DFT results

1. single Pt adatom at a close-packed step of Cu(100): transition-state theory on RPBE with r²SCAN+rVV10's prefactor (remark: the same calculation in r2SCAN+rVV10 missed its lab check on barriers) rate per path of hopping on the terrace (25 °C) 0.00094 s⁻¹, rate per path of hopping on the terrace (100 °C) 1.2 s⁻¹, rate per path of hopping on the terrace (250 °C) 4100 s⁻¹, rate per path of hopping on the terrace (400 °C) 370000 s⁻¹